Computed values

hybrid DFT (HSE06) predicts that an O vacancy in the interfacial region between HfO2 and the Ga-terminated GaAs(001) substrate (0.4 Å into the amorphous HfO2 from interface 2, the lower cation-terminated (001) face of GaAs against HfO2, at a site bonded to 2 Ga + 1 Hf) (remark: one site in one model; one charge is only metastable; this method missed its lab check; includes rebonding) has a vertical level above valence band of GaAs (charge -1 to 0) of 1.08 eV, a relaxation energy after the vertical transition (charge -1 to 0) of 0.70 eV and a mass-weighted displacement ΔQ between the charge states (0/-1) of 8.8 amu^½ Å.
hybrid DFT (HSE06) gives Ga on As's site near the interface of Al2O3 on As-terminated GaAs(001) (3.4 Å into the GaAs from interface 2, the lower As-terminated (001) face of GaAs against Al2O3, at a site bonded to 4 Ga) (remark: one site in one model; this method missed its lab check) a vertical level above valence band of GaAs (charge -1 to -2) of 1.11 eV, a relaxation energy after the vertical transition (charge -1 to -2) of 0.30 eV, a vertical level above valence band of GaAs (charge -2 to -1) of 0.54 eV, a relaxation energy after the vertical transition (charge -2 to -1) of 0.27 eV and a mass-weighted displacement ΔQ between the charge states (-1/-2) of 3.1 amu^½ Å.